Task: estimate the PBE0-D3(BJ)//ωB97X-D3(BJ) result for ZrO⁺ formation from gas-phase Zr(O)H (e⁻ + Zr(O)H → ZrO⁺ + H + 2e⁻) (remark: not checked against measurements).
Answer: thermochemical reaction threshold ΔE(0 K) 9.47 eV

Task: estimate the CCSD(T)//ωB97X-D3(BJ) result for the gas-phase electron-impact dissociative ionization FeH2 + e⁻ → H⁺ + FeH + 2e⁻ (remark: not checked against measurements; spin-contaminated).
Answer: thermochemical reaction threshold ΔE(0 K) 16.60 eV

Task: estimate the PBE0-D3(BJ)//ωB97X-D3(BJ) result for the Te⁻ + O channel of DEA to gaseous TeO (remark: not checked against measurements).
Answer: thermochemical reaction threshold ΔE(0 K) 1.77 eV

Task: estimate the CCSD(T)//ωB97X-D3(BJ) result for the gas-phase ion-pair formation e⁻ + AlMe2(PH3) → AlMe2⁻ + PH3⁺ + e⁻ (remark: not checked against measurements).
Answer: thermochemical reaction threshold ΔE(0 K) 9.22 eV

Task: estimate the CCSD(T)//ωB97X-D3(BJ) result for the gas-phase dissociative ionization e⁻ + BCl2(NEtMe) → BCl(NEtMe) + Cl⁺ + 2 e⁻ (remark: not checked against measurements).
Answer: thermochemical reaction threshold ΔE(0 K) 18.03 eV

Q: What does ωB97M-V//ωB97X-D3(BJ) give for the electron-induced dipolar dissociation of gaseous WO2I into I⁻ and WO2⁺ (remark: not checked against measurements)?
A: The thermochemical reaction threshold ΔE(0 K) is 9.24 eV.

Task: estimate the CCSD(T)//ωB97X-D3(BJ) result for the gas-phase dissociative electron attachment e⁻ + BMe(AsH3) → B(AsH3)⁻ (as loosely held pieces) + CH3 (remark: not checked against measurements; a ground state's spin is unsure).
Answer: thermochemical reaction threshold ΔE(0 K) 2.91 eV

Task: estimate the PBE0-D3(BJ)//ωB97X-D3(BJ) result for the NH2⁺ + GaCl + 2e⁻ fragmentation channel of gas-phase GaCl(NH2) under electron impact (remark: not checked against measurements).
Answer: thermochemical reaction threshold ΔE(0 K) 12.46 eV

Q: What does PBE0-D3(BJ)//ωB97X-D3(BJ) give for the gas-phase dissociative ionization e⁻ + Mo(iPrCp)2 → Mo(iPrCp)⁺ (rearranged) + iPrCp + 2 e⁻ (remark: not checked against measurements)?
A: The thermochemical reaction threshold ΔE(0 K) is 10.90 eV.

Task: estimate the ωB97M-V//ωB97X-D3(BJ) result for the dissociation of an isolated MnBr(CO)2 molecule into Mn(CO)2 and Br⁻ upon capture of a free electron (remark: not checked against measurements).
Answer: thermochemical reaction threshold ΔE(0 K) 0.65 eV

Q: What does B2GP-PLYP-D3(BJ)//ωB97X-D3(BJ) give for the gas-phase dissociative electron attachment e⁻ + SeHMe → SeH⁻ + CH3 (remark: not checked against measurements)?
A: The thermochemical reaction threshold ΔE(0 K) is 0.51 eV.

Task: estimate the r2SCAN-D4//ωB97X-D3(BJ) result for the gas-phase ion-pair formation e⁻ + CF3CH2OH → CF2CH2OH⁺ + F⁻ + e⁻ (parent molecule: 2,2,2-trifluoroethanol) (remark: not checked against measurements).
Answer: thermochemical reaction threshold ΔE(0 K) 9.88 eV